Computed values

adsorbed ZrF4 on hydroxylated alpha-Al2O3(0001), 15.3 bridging OH/nm², not dissociated, surface concentration 0.73E14 cm-2
functional: r2SCAN+rVV10
d_min(Zr_ads-O_surf): 2.38 angstrom
shortest O-H···F hydrogen bond length, from surface H to acceptor F: 1.65 angstrom
largest Zr-F bond length change upon adsorption: 0.107 angstrom